Simulation summary

At the r2SCAN on r2SCAN+rVV10 geometries level, intact adsorbed HfI4 on Ru(0001), with a quarter layer of O in hcp hollows (2×2) (coverage 0.99 per nm²) (remark: partly dissociated, with a bond stretched by over 18%; a bond of the surface opens) shows a WF after adsorption of 5.07 eV.